Within r2SCAN+rVV10 on rescaled rev-vdW-DF2 geometries, magnesium replacing one cobalt atom in the outermost layer of the (110) surface of CoSi2 terminated by cobalt and silicon (Mg moves off-site on relaxation) (remark: the same calculation in rev-vdW-DF2 missed its lab check on pure metals) is found to have a substitution energy of Mg for Co relative to solid Mg and ferromagnetic bulk Co of 0.41 eV and an impurity segregation energy, E(this site) − E(same site type 3.8 Å deep) of -2.83 eV.

Within RPBE on rescaled rev-vdW-DF2 geometries, Cu_Ru in Ru(10-11) (site depth 4.4 Å) (remark: the same calculation in rev-vdW-DF2 missed its lab check on pure metals) is found to have an energy to replace one ruthenium atom with copper using the elemental solids as reservoirs of 0.84 eV.